{"compound": "Mg3PdAl3SnGe", "space_group": "#174", "method": "DFT (PBEsol)", "enthalpy of formation [eV/atom]": -0.3}
{"compound": "Ba2LaRh", "space_group": "#129", "method": "vdW-DF-cx", "remark": "doubtful: it includes the strain energy of another functional's geometry", "enthalpy of formation [eV/atom]": -0.2}
{"compound": "Y2Pd2Cu3", "space_group": "#12", "method": "DFT (PBEsol)", "enthalpy of formation [eV/atom]": -0.5}
{"compound": "CaAgAu3P2", "space_group": "#38", "method": "DFT (PBEsol)", "enthalpy of formation [eV/atom]": -0.3}